a-InGaZnO<sub>4</sub> (cooling rate 3 K/ps), Zn atom (bonded to 5 O; 3.60 Å from the defect) at interstitial H (charge -1; as H on metal; nearest metals Zn at 1.8 Å, In at 2.0 Å, In at 2.4 Å, Ga at 2.7 Å and Ga at 2.7 Å)
functional: r²SCAN
remark: such values missed their lab check; a learned potential made the glass; usually not the lowest form at this charge
QCC C_Q for Zn-67: -16.9 MHz
quadrupole asymmetry parameter η: 0.84